Calculated properties

According to r2SCAN meta-GGA, Ag2Al2TeS3 (space group No. 5) has a longitudinal e_max of 0.34 C/m², a highest longitudinal piezoelectric charge constant d of 6.2 pC/N, a max. piezo charge constant d (shear mode) of 13.5 pC/N, an unsigned hydrostatic piezo coefficient d_h of 2.0 pC/N, a piezoelectric voltage constant g_33 maximized over crystal orientation of 81.7 mV m/N and a highest thickness coupling coefficient k_t² of 1.7 %.
At the r2SCAN meta-GGA level, Mg2Te2O7 (space group No. 8) (T/K = 300) shows a κ_L along a in a single 100 nm grain of 3.5 W/m·K, a b-axis κ_ph within one 100 nm crystallite of 2.5 W/m·K and a c-axis κ_ph within one 100 nm crystallite of 2.3 W/m·K.
According to r²SCAN+U, manganese(II) phosphate (space group No. 14) (T/K = 300) has a heat-carrier mean free path (median) of 5.8 nm, a median velocity of the phonons responsible for heat conduction of 2.6 km s⁻¹ and a median phonon lifetime (heat-carrying modes) of 2.0 ps.
At the HSE06 + SOC level, conduction electrons in SrY2Si2S8 (space group No. 9) shows a thermopower S with 1e+18 carriers/cm³ at 300 K of -685 μV/K, a thermopower S with 1e+19 carriers/cm³ at 300 K of -487 μV/K, a thermopower S with 1e+20 carriers/cm³ at 300 K of -289 μV/K and a thermopower S with 1e+21 carriers/cm³ at 300 K of -97 μV/K.